Calculated properties

Pd6CuBi (space group P4/mmm) by r²SCAN -> permittivity at 633 nm (ε1) -8.2, permittivity at 633 nm (ε2) 28
Cr<sub>2</sub>Ni<sub>5</sub>Rh (space group Immm, No. 71) by r²SCAN -> permittivity at 633 nm (ε1) -9.3, permittivity at 633 nm (ε2) 26
Sc<sub>3</sub>Zr<sub>2</sub>N<sub>4</sub> (space group R-3m, No. 166) by r²SCAN -> permittivity at 633 nm (ε1) -9.9, permittivity at 633 nm (ε2) 14
Pd<sub>6</sub>GaAl (space group P4/mmm, No. 123) by r²SCAN -> permittivity at 633 nm (ε1) -1.4, permittivity at 633 nm (ε2) 34
SrCaPtGa (space group Amm2, No. 38) by r²SCAN -> permittivity at 633 nm (ε1) -6.0, permittivity at 633 nm (ε2) 11
Y<sub>2</sub>Ir<sub>4</sub>GeSi<sub>3</sub> (space group P-4m2, No. 115) by r²SCAN -> permittivity at 633 nm (ε1) -1.2, permittivity at 633 nm (ε2) 18
Mg5In4Sn (space group P4/mmm) by r²SCAN -> permittivity at 633 nm (ε1) -28, permittivity at 633 nm (ε2) 39
Pd<sub>15</sub>Sn<sub>4</sub>Te (space group P4/mmm, No. 123) by r²SCAN -> permittivity at 633 nm (ε1) -8.5, permittivity at 633 nm (ε2) 34
La3Co2Sn7 (space group Cmmm) by r²SCAN -> permittivity at 633 nm (ε1) 2.7, permittivity at 633 nm (ε2) 22
TaMo<sub>2</sub>Si<sub>6</sub> (space group C222, No. 21) by r²SCAN -> permittivity at 633 nm (ε1) 22, permittivity at 633 nm (ε2) 22
TiCrGe (space group I4/mmm) by r²SCAN -> permittivity at 633 nm (ε1) -1.2, permittivity at 633 nm (ε2) 23
HfZr<sub>5</sub> (space group Cmmm, No. 65) by r²SCAN -> permittivity at 633 nm (ε1) -5.2, permittivity at 633 nm (ε2) 17
V<sub>2</sub>CuAl (space group P2<sub>1</sub>/m, No. 11) by r²SCAN -> permittivity at 633 nm (ε1) 4.9, permittivity at 633 nm (ε2) 24
Pd9Au2In (space group P4/mmm) by r²SCAN -> permittivity at 633 nm (ε1) -11, permittivity at 633 nm (ε2) 17
Ti<sub>2</sub>PtCuGa<sub>2</sub> (space group P-6m2, No. 187) by r²SCAN -> permittivity at 633 nm (ε1) 1.2, permittivity at 633 nm (ε2) 22
Sr<sub>2</sub>Rh<sub>3</sub>Sn (space group R-3m, No. 166) by r²SCAN -> permittivity at 633 nm (ε1) -5.9, permittivity at 633 nm (ε2) 19
Mn<sub>2</sub>C (space group Pnnm, No. 58) by r²SCAN -> permittivity at 633 nm (ε1) 4.5, permittivity at 633 nm (ε2) 18
CdBiSb (space group C2/m) by r2SCAN+rVV10 -> permittivity at 633 nm (ε1) -25, permittivity at 633 nm (ε2) 17
Ca<sub>2</sub>RuCu<sub>3</sub>Ga<sub>4</sub> (space group P-4m2, No. 115) by r²SCAN -> permittivity at 633 nm (ε1) -13, permittivity at 633 nm (ε2) 19
Ti<sub>2</sub>Mn<sub>3</sub>Ga (space group P6<sub>3</sub>/mmc, No. 194) by r²SCAN -> permittivity at 633 nm (ε1) -0.03, permittivity at 633 nm (ε2) 26
Ba<sub>2</sub>AgGa (space group P4/mmm, No. 123) by r²SCAN -> permittivity at 633 nm (ε1) -3.2, permittivity at 633 nm (ε2) 7.3
Sc<sub>4</sub>Ru<sub>2</sub>CuGa (space group R-3m, No. 166) by r²SCAN -> permittivity at 633 nm (ε1) 4.8, permittivity at 633 nm (ε2) 12
Bi<sub>3</sub>As (space group R3m, No. 160) by r2SCAN+rVV10 -> permittivity at 633 nm (ε1) -6.0, permittivity at 633 nm (ε2) 48
MnRhGa<sub>2</sub> (space group P4/mmm, No. 123) by r²SCAN -> permittivity at 633 nm (ε1) -0.59, permittivity at 633 nm (ε2) 20
MnPdAuZn (space group I-4m2, No. 119) by r²SCAN -> permittivity at 633 nm (ε1) -6.4, permittivity at 633 nm (ε2) 14
Sr2Nb5O9 (space group P4/mmm) by r²SCAN -> permittivity at 633 nm (ε1) 3.3, permittivity at 633 nm (ε2) 7.5
Cu5Ga3 (space group Cmcm) by r²SCAN -> permittivity at 633 nm (ε1) -15, permittivity at 633 nm (ε2) 25
ScTiCu4ZnAl (space group P4/mmm) by r²SCAN -> permittivity at 633 nm (ε1) -1.6, permittivity at 633 nm (ε2) 12
BaMg3Zn2 (space group P6/mmm) by r²SCAN -> permittivity at 633 nm (ε1) -14, permittivity at 633 nm (ε2) 12
BaMgSb2 (space group I4/mmm) by r2SCAN+rVV10 -> permittivity at 633 nm (ε1) 5.5, permittivity at 633 nm (ε2) 2.8
Ni5RhZn4 (space group P4/mmm) by r²SCAN -> permittivity at 633 nm (ε1) -13, permittivity at 633 nm (ε2) 20
Ag<sub>5</sub>Zn (space group P4/mmm, No. 123) by r²SCAN -> permittivity at 633 nm (ε1) -20, permittivity at 633 nm (ε2) 3.0